{"formula": "alpha-quartz GeO2", "sg": "P3_121", "case": "selenium dopant on an oxygen site (SeO), with the pure elements as reservoirs", "xc": "rev-vdW-DF2 with HSE06 band edges", "remark": "not checked against measurements", "formation energy with Fermi level in mid gap [eV]": 3.21, "most stable charge with Fermi level in mid gap [e]": 0.00}
{"formula": "ordered Mg0.5Zn0.5Se", "sg": "P-4m2", "case": "strontium dopant on a zinc site (SrZn), an ordered alloy, with the pure elements as reservoirs", "xc": "rev-vdW-DF2 with HSE06 band edges", "remark": "not converged with the cell's size; not checked against measurements", "formation energy with Fermi level in mid gap [eV]": -1.40, "most stable charge with Fermi level in mid gap [e]": 0.00}
{"formula": "zinc blende GaSb", "case": "interstitial argon (Ar_i), with the pure elements as reservoirs", "xc": "rev-vdW-DF2 with HSE06 band edges", "remark": "an unsure finite-size correction; a lower state may be missing; not checked against measurements", "formation energy with Fermi level in mid gap [eV]": 3.06, "most stable charge with Fermi level in mid gap [e]": 0.00}
{"formula": "Al8SbAs7", "sg": "F-43m", "case": "interstitial B, an ordered alloy, with the pure elements as reservoirs", "xc": "rev-vdW-DF2 with HSE06 band edges", "remark": "a lower state may be missing; not checked against measurements", "formation energy with Fermi level in mid gap [eV]": 3.35, "most stable charge with Fermi level in mid gap [e]": 1}
{"formula": "luzonite-type Ga0.75Al0.25As", "case": "copper dopant on a gallium site (CuGa), an ordered alloy, with the pure elements as reservoirs", "xc": "r²SCAN with HSE06 band edges + a polaron self-interaction correction", "remark": "not checked against measurements", "formation energy with Fermi level in mid gap [eV]": 1.65, "most stable charge with Fermi level in mid gap [e]": -1}
{"formula": "ordered In0.25Al0.75As", "sg": "P-43m", "case": "tin dopant on an aluminum site (SnAl), an ordered alloy, with the pure elements as reservoirs", "xc": "r²SCAN with HSE06 band edges", "remark": "not checked against measurements", "formation energy with Fermi level in mid gap [eV]": 1.34, "most stable charge with Fermi level in mid gap [e]": 1}